Calculated properties

crystal  space group  case  method  remark  ionization potential [eV]
(010)-oriented orthorhombic CdAs surface  Pbca  slab thickness = 7.8 Å  HSE06@PBE  -  4.91
ScHO2  Cmc21  sheet, 1 layer  LAK  -  5.47
rhombohedral PbPTe3  R-3  free-standing 2D crystal, 2-layer  LDA  -  5.33
(010)-oriented monoclinic TaVO5 surface  P2_1/m  slab thickness = 3.7 Å  HSEsol  -  8.01
(010)-oriented orthorhombic ordered Sc0.5Al0.5N surface  Pna2_1  slab thickness = 6.8 Å  r2SCAN  -  4.75
SnGeTe2  -  sheet  HSE06  doubtful  4.14
(001)-oriented monoclinic Ta2O5 surface  C2/m  slab thickness = 13.8 Å  LAK  -  6.72
(11-20)-oriented rhombohedral InAlCTe surface  R3m  slab thickness = 3.9 Å  HSE06@PBE  -  5.51
(110)-oriented cubic ordered Sn0.5Ge0.5 surface  F-43m  H-passivated thin film, t = 11.0 Å  PW91  -  4.54
(11-20)-oriented wurtzite AlP surface  -  slab thickness = 3.9 Å  r2SCAN  -  6.22
InAlN2  Cm  (010) surface, 5.0 Å film  HSE06@PBE  -  5.96
WSeTe  P63mc  sheet, 2 layers  r2SCAN+rVV10  doubtful  4.11